DFT results

In experiments on BCo3FeY (P6/mmm), the ordered moment is 1.1 μB (for Fe, 300 K, 6i site, neutron diffraction). Calculations on BCo3FeY (space group P6/mmm) with optB88-vdW yield a D(E) averaged from about 0.4 eV below to about 0.4 eV above EF of 0.946 states/eV per atom, a DOS spin polarization near EF of -30.10 % and a largest atomic spin magnetic moment of 2.499 μB. Calculations on HfZrSi2Se8 (space group I-4) with r2SCAN (remark: doubtful: the gap is so narrow that the bands may be crossed or inverted) yield a calculated energy gap of 0.1 eV. With r²SCAN+rVV10, we obtain for the (10-10) face of Fe3GaTa2 (space group P6_3/mmc) (12.5 Å thick film) a WF of 4.5 eV. Calculations on the (010) face of Bi3InTe6 (space group Cmc2_1) (7.6 Å thick film) with HSE06 yield an ionization potential (IP) of 5.5 eV. With vdW-DF-cx, we obtain for neutral antisite Al on the Sb sublattice (site 1 of 3) in Al5As3InSb3 (space group P3m1) (supercell of 36 atoms) (remark: doubtful: the moment doesn't fit the electron count, so bands are partly filled on this k-mesh) a total spin moment per cell of 0.667 μB and a largest atomic spin magnetic moment of 0.195 μB. With HSE06, we obtain for Au2CuSn4 (space group C2/m) (remark: doubtful: it includes the strain energy of another functional's geometry) a formation energy of -0.1 eV atom⁻¹. With HISS+SOC, we obtain for the (100) face of GaIn5Sb6 (space group C2) (6.8 Å thick film) a calculated energy gap of 0.8 eV. Calculations on aluminum diboride (AlB2) (space group P6/mmm) with HSE06 yield a D(E) averaged from about 0.4 eV below to about 0.4 eV above EF of 0.106 states/eV per atom.